Computed values

Crystal	Symmetry	Functional	Mean hole mass [mₑ]
Cd2HgF6	I4/mmm	r2SCAN+rVV10, averaged at 300 K	15.51
MgBiLiCl6	R3	r2SCAN+rVV10, averaged at 300 K	4.08
sodium hexachlorostannate (Na2SnCl6)	R3	r2SCAN, averaged at 300 K	18.37
ScTlF6	R-3	r2SCAN, averaged at 300 K	8.68
vacancy-ordered double perovskite Cs2TeBr6	Fm-3m	r2SCAN, averaged at 300 K	1.81
AlAsO4	I41md	r2SCAN+rVV10, averaged at 300 K	1.42
Ga2I3	P21/c	r2SCAN+rVV10, averaged at 300 K	1.24
ZrInF7	P21	r2SCAN+rVV10, averaged at 300 K	26.99
Ga2BeI4	P21	r2SCAN+rVV10, averaged at 300 K	1.34
GaTlF6	P312	r2SCAN, averaged at 300 K	3.43